MoI3 (P6_3/mcm)
functional: r2SCAN+U+rVV10
net moment: 0.00 μB/atom

Pt7Co9Lu2 (P4/mmm)
functional: PBEsol
remark: the magnetic order is undecided
net moment: 0.90 μB/atom

TiKBr5 (R32)
functional: r2SCAN+rVV10
net moment: 0.00 μB/atom

KMoF4 (Cmcm)
functional: r2SCAN+U
net moment: 0.00 μB/atom

Cd2BP5 (I-4)
functional: PBE
net moment: 0.00 μB/atom

Rb2SiBrF5 (Pnma)
functional: r2SCAN+rVV10
net moment: 0.00 μB/atom

Eu3PbSe4 (Pmmm)
functional: r2SCAN+rVV10
remark: the magnetic order is undecided
net moment: 2.62 μB/atom

VLi2O3 (P-1)
functional: r2SCAN+U
net moment: 0.00 μB/atom

KH2PO4 (Cc)
functional: r2SCAN+rVV10
net moment: 0.00 μB/atom

Al5Ga2Ni6 (P4/mmm)
functional: r2SCAN
net moment: 0.00 μB/atom

TaIrB4 (Pmma)
functional: r2SCAN
net moment: 0.00 μB/atom

VMnSi (Pnma)
functional: r2SCAN
net moment: 0.67 μB/atom

LaPt2Al3 (P6/mmm)
functional: LDA
net moment: 0.00 μB/atom

H2Si2O3 (P321)
functional: PBE
net moment: 0.00 μB/atom

PbCsPS4 (Pnma)
functional: PBEsol
net moment: 0.00 μB/atom

Ag2RhO6As (P-1)
functional: r2SCAN
net moment: 0.00 μB/atom